Zr3Ru4Sb (space group No. 166)
functional: r2SCAN meta-GGA
total spin moment (SOC included): 0.82 μB per formula unit

Ba7BiTe5 (space group No. 63)
functional: r2SCAN+rVV10
total spin moment (SOC included): 0.92 μB per formula unit

Ba6SbS4 (space group Cmcm)
functional: r2SCAN+rVV10
total spin moment (SOC included): 0.96 μB per formula unit

Ag3PbCl8 (space group Cm)
functional: r2SCAN+rVV10
total spin moment (SOC included): 2.04 μB per formula unit

HfV4Mo (space group No. 216)
functional: r2SCAN meta-GGA
total spin moment (SOC included): 0.61 μB per formula unit

Bi6AuO12 (space group No. 148)
functional: r2SCAN meta-GGA
total spin moment (SOC included): 0.86 μB per formula unit

La6PtAs2 (space group No. 189)
functional: r2SCAN+rVV10
total spin moment (SOC included): 0.58 μB per formula unit

CaIrPt (space group No. 74)
functional: r2SCAN meta-GGA
total spin moment (SOC included): 0.00 μB per formula unit

PbU3O8 (space group No. 2)
functional: r2SCAN+U
total spin moment (SOC included): 3.73 μB per formula unit

K3Pu2O7 (space group No. 36)
functional: r2SCAN+U
total spin moment (SOC included): 0.93 μB per formula unit

Ni2Te2BrCl (space group Pmm2)
functional: r2SCAN+rVV10
total spin moment (SOC included): 0.15 μB per formula unit

Ti13Ir8Al9 (space group No. 160)
functional: r2SCAN meta-GGA
total spin moment (SOC included): 0.94 μB per formula unit